We ran r2SCAN meta-GGA on an O atom (bonded to 3 In and 1 Zn; 2.86 Å from the defect) at an O vacancy holding one H (charge -1; as H on metal; the missing O was bonded to 2 In and 2 Zn; nearest metals Zn at 1.8 Å, In at 2.1 Å, Zn at 2.1 Å, In at 2.4 Å and Ga at 3.3 Å) in a-InGaZnO4 (cooling rate 270 K/ps) (remark: not checked against measurements; a learned potential made the glass; it may ionize in a larger cell; metals trap two of the electrons, and in HSE06 such forms are almost never as stable as charge +1; without the cell's charged background, about 0.2 eV higher per unit of positive charge; with the core hole its sign may differ) and found that its initial-state O 1s binding-energy shift (relative to its element's mean in the defect-free film) is -0.13 eV and its initial-state O 1s binding-energy shift (relative to the same atom without the defect) is -0.30 eV. When an O atom (neighbours Ga at 1.83 Å (which has 4 O), Zn at 1.88 Å (4 O), In at 2.02 Å (5 O)) in non-crystalline In–Ga–Zn oxide with [In]:[Ga]:[Zn] = 4:2:3 (melt-quench model no. 2, without defects) is calculated with r2SCAN meta-GGA (remark: not checked against measurements; a learned potential made the glass), the initial-state O 1s binding-energy shift (relative to its element's mean in the defect-free film) is 0.03 eV.